| compound | method | remark | result |
|---|---|---|---|
| amorphous Al56Si44 oxynitride with 36% N | r2SCAN+rVV10 | a learned potential made the glass | mass density ρ<sub>m</sub> 2.971 g/cm³; Young's modulus of elasticity 171.125 GPa; average number of nearest neighbors per cation 4.212; average bond distance 1.775 Å; energy of formation ΔE<sub>f</sub> -2.348 eV per atom |
| a-SiO<sub>2</sub>–P<sub>2</sub>O<sub>5</sub>–CaO–Y<sub>2</sub>O<sub>3</sub> (74.3 mol% SiO<sub>2</sub>, 8.6 mol% P<sub>2</sub>O<sub>5</sub>, 11.4 mol% CaO, 5.7 mol% Y<sub>2</sub>O<sub>3</sub>) | r2SCAN+rVV10 | a learned potential made the glass | dens. 2.64 g/cm³ |
| amorphous SiAlZrOxNy (Si:Al:Zr = 58:30:12, O:N = 65:35) | r2SCAN+rVV10 | a learned potential made the glass | dens. 3.24 g/cm³ |
| Zr<sub>62</sub>Cu<sub>38</sub> metallic glass | r2SCAN | a learned potential made the glass | dens. 7.13 g/cm³ |
| amorphous Zr80Co20 | r2SCAN | a learned potential made the glass | dens. 6.87 g/cm³ |
| a-Ge<sub>46</sub>Se<sub>31</sub>S<sub>12</sub>As<sub>11</sub> | r2SCAN+rVV10 | a learned potential made the glass | dens. 4.53 g/cm³ |
| a-Se<sub>62</sub>Te<sub>31</sub>Ge<sub>7</sub> | r2SCAN+rVV10 | a learned potential made the glass | dens. 4.82 g/cm³ |
| a-Al<sub>2</sub>O<sub>3</sub>–HfO<sub>2</sub>–Ta<sub>2</sub>O<sub>5</sub> (40.9 mol% Al<sub>2</sub>O<sub>3</sub>, 48.5 mol% HfO<sub>2</sub>, 10.6 mol% Ta<sub>2</sub>O<sub>5</sub>) | r2SCAN+rVV10 | a learned potential made the glass | dens. 6.31 g/cm³ |
| a-TiO<sub>2</sub>-Nb<sub>2</sub>O<sub>5</sub> (molar ratio 88.9:11.1) | r2SCAN+rVV10 | a learned potential made the glass | dens. 4.11 g/cm³ |
| a-S<sub>72</sub>Ag<sub>21</sub>Sb<sub>7</sub> | r2SCAN+rVV10 | a learned potential made the glass | mass density ρ<sub>m</sub> 3.936 g/cm³; Young's modulus of elasticity 24.195 GPa; average bond distance 2.433 Å; energy of formation ΔE<sub>f</sub> 0.020 eV per atom |
| a-In<sub>2</sub>O<sub>3</sub>-ZnO (36.1 mol% ZnO, balance In<sub>2</sub>O<sub>3</sub>) | r2SCAN+rVV10 | a learned potential made the glass | mass density ρ<sub>m</sub> 6.697 g/cm³; Young's modulus of elasticity 110.025 GPa; average number of nearest neighbors per cation 5.317; average bond distance 2.132 Å; energy of formation ΔE<sub>f</sub> -1.740 eV per atom |
| a-Te<sub>87</sub>Ag<sub>13</sub> | r2SCAN+rVV10 | a learned potential made the glass | mass density ρ<sub>m</sub> 6.296 g/cm³; Young's modulus of elasticity 25.563 GPa; mean coordination 3.076; average bond distance 2.885 Å; energy of formation ΔE<sub>f</sub> 0.092 eV per atom |
| a-In<sub>2</sub>O<sub>3</sub>–HfO<sub>2</sub> (60 mol% In<sub>2</sub>O<sub>3</sub>, 40 mol% HfO<sub>2</sub>) | r2SCAN+rVV10 | a learned potential made the glass | mass density ρ<sub>m</sub> 7.560 g/cm³; Young's modulus of elasticity 107.046 GPa; average number of nearest neighbors per cation 5.741; average bond distance 2.141 Å; energy of formation ΔE<sub>f</sub> -2.316 eV per atom |
| a-Al<sub>2</sub>O<sub>3</sub>-ZrO<sub>2</sub> (molar ratio 61.3:38.7) | r2SCAN+rVV10 | a learned potential made the glass | dens. 3.83 g/cm³ |
| Fe<sub>59</sub>B<sub>28</sub>Mo<sub>13</sub> metallic glass | r2SCAN | a learned potential made the glass | mass density ρ<sub>m</sub> 7.623 g/cm³; mean coordination 11.8; average bond distance 2.462 Å; energy of formation ΔE<sub>f</sub> 0.034 eV per atom |
| Fe<sub>67</sub>B<sub>20</sub>W<sub>13</sub> metallic glass | r2SCAN | a learned potential made the glass | mass density ρ<sub>m</sub> 9.509 g/cm³; mean coordination 12.22; average bond distance 2.522 Å; energy of formation ΔE<sub>f</sub> 0.106 eV per atom |
| a-Si<sub>0.63</sub>Y<sub>0.37</sub>O<sub>1.53</sub>N<sub>0.19</sub> | a learned potential | - | ρ<sub>mass</sub> 3.512 g/cm³; number density (ρ<sub>N</sub>) 74.032 atoms/nm³; coordination number averaged over all cations 4.945 |
| a-Te<sub>77</sub>Si<sub>23</sub> | r2SCAN+rVV10 | a learned potential made the glass | dens. 4.78 g/cm³ |
| a-SnO<sub>2</sub>-Ga<sub>2</sub>O<sub>3</sub>-In<sub>2</sub>O<sub>3</sub> (molar ratio 66.7:19.3:14) | r2SCAN+rVV10 | a learned potential made the glass | mass density ρ<sub>m</sub> 6.316 g/cm³; Young's modulus of elasticity 125.959 GPa; average number of nearest neighbors per cation 5.454; average bond distance 2.045 Å; energy of formation ΔE<sub>f</sub> -1.825 eV per atom |
| Fe<sub>61</sub>B<sub>21</sub>P<sub>18</sub> metallic glass | r2SCAN | a learned potential made the glass | dens. 6.69 g/cm³ |
| a-Sb<sub>37</sub>Se<sub>33</sub>Ge<sub>30</sub> | r2SCAN+rVV10 | a learned potential made the glass | dens. 5.33 g/cm³ |
| W<sub>57</sub>Cu<sub>43</sub> metallic glass | r2SCAN | a learned potential made the glass | mass density ρ<sub>m</sub> 15.239 g/cm³; mean coordination 12.417; average bond distance 2.737 Å; energy of formation ΔE<sub>f</sub> 0.416 eV per atom |
| a-SiO<sub>2</sub>–Al<sub>2</sub>O<sub>3</sub> (71.8 mol% SiO<sub>2</sub>, 28.2 mol% Al<sub>2</sub>O<sub>3</sub>) | a learned potential | - | ρ<sub>mass</sub> 2.432 g/cm³; number density (ρ<sub>N</sub>) 72.596 atoms/nm³; coordination number averaged over all cations 4.110 |
| a-Al<sub>0.7</sub>Hf<sub>0.22</sub>Si<sub>0.08</sub>O<sub>0.93</sub>N<sub>0.48</sub> | r2SCAN+rVV10 | a learned potential made the glass | dens. 5.00 g/cm³ |